compound & system & functional & remark & ¹H Fermi contact hyperfine coupling [MHz] & ¹H hyperfine coupling tensor principal component (smallest in magnitude) [MHz] & ¹H hyperfine interaction along the principal axis of second-strongest coupling [MHz] & ¹H A-tensor principal value (largest by absolute value) [MHz] \\
\hline
InGaZnO4 (amorphous, low density, 5.53 g/cm³) & H atom (neighbours Ga at 1.54 Å (which has 3 O); nearest O at 2.76 and 2.80 Å) at an O vacancy holding one H (charge 0; as H on metal; the missing O was bonded to 3 In and 1 Ga; nearest metals Ga at 1.9 Å, In at 2.6 Å, In at 2.6 Å, In at 3.2 Å and Ga at 3.2 Å) & LAK on r2SCAN geometries & not checked against measurements; a learned potential made the glass; this form is never the stable one in HSE06 & 24.1 & 22.3 & 22.7 & 27.3 \\